Computed values

## K₃Nb₂V₃O₁₄ (No. 157)
DFT (r2SCAN) results
energy of formation: -2.6 eV per atom

## CaMn₂AsP (No. 11)
r2SCAN+rVV10 results
energy of formation: -0.9 eV per atom